DFT results

Calculations on Ti3Si [Fm-3m] with DFT (LDA) (remark: doubtful: the smearing may have much effect on the result) yield a total magnetic moment per atom of 0.17 μB per atom.

Calculations on PrScOS2 [P4/nmm] with DFT-PBEsol yield an average volume per atom of 18.2 Å³/atom.

Calculations on cobalt(II) metaphosphate [P-31m] with DFT-PBEsol (remark: not the ground state) yield a C44 of 70.97 GPa, a max. atomic spin moment ms of 2.629 μB, a ν_VRH of 0.268, a vL (polycrystal) of 8.678 km/s, a shear sound speed (polycrystalline) of 4.888 km/s and an elastic Debye temperature θD of 791.0 K.

Calculations on Fe5Al3 [Cmmm] (uniaxial ε_[001] = +1.5%, ε⊥ = 0) with HISS (remark: doubtful: the cells may be in different spin or electronic states, so their differences needn't come from the stated change) yield a density of electronic states g(E) within roughly 0.2 eV on either side of the Fermi level of 0.225 states/eV per atom, a spin polarization near the Fermi level of 11.81 % and a max. atomic spin moment ms of 2.880 μB.

Calculations on Sr2IrRhZn4 [Amm2] (+3.38% shear, axes [001] and [100]) with DFT (LDA) yield a density of electronic states g(E) within roughly 0.2 eV on either side of the Fermi level of 0.496 states/eV per atom.

Calculations on MgZnPt3Si [R3m] with PET-OMAD-S (machine-learned potential) (remark: without LO-TO splitting) yield a highest optical phonon frequency at Γ of 400 cm^-1.

With HSEsol, we obtain for Rb2RuF6 [P-3m1] (keeping the Cs2RuF6 lattice) a max. atomic spin moment ms of 1.654 μB.

Calculations on Cu5SnSi [P4/mmm] with DFT (r2SCAN) yield a unit cell dimension a of 3.980 angstrom, a lattice constant c of 6.141 angstrom, a volumetric mass density of 7.929 g cm⁻³ and an average nearest-neighbor distance ⟨dNN⟩ of 2.455 angstrom.

Calculations on MnFe2Pt9 [P4/mmm] with DFT (r2SCAN) (remark: not the ground state) yield a volumetric mass density of 17.98 g cm⁻³, an average nearest-neighbor distance ⟨dNN⟩ of 2.736 angstrom, a unit cell dimension a of 3.892 angstrom, a lattice constant c of 11.72 angstrom and an avg. NN distance at the Fe site (12 neighbors) of 2.747 angstrom.

Calculations on Zr2W3TiC6 [P4mm] (+1% (100) biaxial strain) with DFT (r2SCAN) yield an average volume per atom of 11.3 Å³/atom.

Calculations on ZrNi2Cu [I4/mmm] with DFT-PBEsol yield a density of electronic states g(E) within roughly 0.2 eV on either side of the Fermi level of 0.410 states/eV per atom and a Fermi-surface average of vF of 4.455 10⁵ m/s.

With HLE17, we obtain for CaZrNb2O8 [I-4m2] a computed minimum vertical band gap of 3.480 eV.

With DFT-PBEsol, we obtain for FeRh2In [P4/mmm] an E_f of -0.18 eV per atom.

With DFT-PBEsol, we obtain for PbHg3S2Se2 [Fmm2] a computed energy band gap of 0.73 eV.

Calculations on Ru2SiGe [Fm-3m] with PET-OMAD-S (machine-learned potential) yield an average volume per atom of 12.9 Å³/atom.

Calculations on SnSbSe2 [P2_1/m] with DFT (r2SCAN) yield a unit cell dimension a of 5.058 angstrom, a unit-cell edge length b of 4.117 angstrom, a lattice constant c of 11.22 angstrom, a volumetric mass density of 5.670 g cm⁻³, an average nearest-neighbor distance ⟨dNN⟩ of 2.653 angstrom and a conventional unit cell angle β of 92.44 deg.

With BLYP+D3, we obtain for HP1-silicon(IV) sulfide [P2_1/c] a computed energy band gap of 2.91 eV.

Calculations on Cu2ZnGeTe4 [C2] with DFT-PBEsol yield a configurational energy (I-42m ordering taken as zero) of -2.167 meV/atom.

Calculations on U2PtC2 [I4/mmm] with DFT-PBEsol yield an incompressibility of 187 GPa.

With r2SCAN0, we obtain for AuAs3O6 [P2/m] a computed minimum vertical band gap of 2.873 eV.

With PET-MAD-S 1.6 (machine-learned potential), we obtain for In2Al3As4P [I-4m2] an average volume per atom of 24.5 Å³/atom.

With r2SCAN+D3(BJ), we obtain for InGaCl6 [C2] (on the lattice of InAlCl6) a computed minimum vertical band gap of 4.350 eV.

Calculations on CdPb2ZnO4 [Imm2] with DFT (r2SCAN) yield a computed energy band gap of 1.74 eV.

With DFT (r2SCAN), we obtain for Ag5SbS4 [C2/m] (uniaxial ε_[100] = +2%, ε⊥ = 0) an average nearest-neighbor distance ⟨dNN⟩ of 2.590 angstrom, a shortest S–X distance (X in the first shell) of 2.512 angstrom and a largest S–ligand distance in the first coordination shell of 2.965 angstrom.